DFT (r2SCAN) run on Hf4TaRu5 (space group P4/mmm) finished: unscreened plasma frequency = 3.81 eV, root mean square (RMS) electron velocity on the Fermi surface = 4.80 ×10⁵ m/s, ρλ = 18.7 ×10⁻¹⁶ Ω m², minimum plasma frequency = 3.01 eV, largest principal plasma frequency = 4.15 eV, ρλ product along the best axis = 15.5 ×10⁻¹⁶ Ω m²
DFT (r2SCAN) run on LaScAgZn (space group F-43m) finished: unscreened plasma frequency = 3.81 eV, root mean square (RMS) electron velocity on the Fermi surface = 4.10 ×10⁵ m/s, ρλ = 14.3 ×10⁻¹⁶ Ω m²
DFT (r2SCAN) run on NbRh2Au (space group P4/mmm) finished: unscreened plasma frequency = 3.16 eV, root mean square (RMS) electron velocity on the Fermi surface = 4.62 ×10⁵ m/s, ρλ = 26.9 ×10⁻¹⁶ Ω m², minimum plasma frequency = 2.81 eV, largest principal plasma frequency = 3.33 eV, ρλ product along the best axis = 25.9 ×10⁻¹⁶ Ω m²
DFT (r2SCAN) run on ZnPtGe (space group F-43m, cubic) finished: unscreened plasma frequency = 7.93 eV, root mean square (RMS) electron velocity on the Fermi surface = 10.3 ×10⁵ m/s, ρλ = 8.20 ×10⁻¹⁶ Ω m²
DFT (r2SCAN) run on InHf4C2P (space group P-6m2, hexagonal) finished: unscreened plasma frequency = 4.03 eV, root mean square (RMS) electron velocity on the Fermi surface = 5.30 ×10⁵ m/s, ρλ = 16.9 ×10⁻¹⁶ Ω m², minimum plasma frequency = 1.65 eV, largest principal plasma frequency = 4.80 eV, ρλ product along the best axis = 12.1 ×10⁻¹⁶ Ω m²
DFT (r2SCAN) run on GaPtNi (space group Pnma, orthorhombic) finished: unscreened plasma frequency = 4.03 eV, root mean square (RMS) electron velocity on the Fermi surface = 4.07 ×10⁵ m/s, ρλ = 13.8 ×10⁻¹⁶ Ω m², minimum plasma frequency = 2.55 eV, largest principal plasma frequency = 5.11 eV, ρλ product along the best axis = 10.2 ×10⁻¹⁶ Ω m²
DFT (r2SCAN) run on PtRh2W (space group I4/mmm, tetragonal) finished: unscreened plasma frequency = 5.04 eV, root mean square (RMS) electron velocity on the Fermi surface = 4.34 ×10⁵ m/s, ρλ = 9.53 ×10⁻¹⁶ Ω m², minimum plasma frequency = 4.77 eV, largest principal plasma frequency = 5.54 eV, ρλ product along the best axis = 7.47 ×10⁻¹⁶ Ω m²
DFT (r2SCAN) run on InIrBa (space group C2/m, monoclinic) finished: unscreened plasma frequency = 2.48 eV, root mean square (RMS) electron velocity on the Fermi surface = 3.42 ×10⁵ m/s, ρλ = 31.3 ×10⁻¹⁶ Ω m², minimum plasma frequency = 1.75 eV, largest principal plasma frequency = 3.06 eV, ρλ product along the best axis = 20.2 ×10⁻¹⁶ Ω m²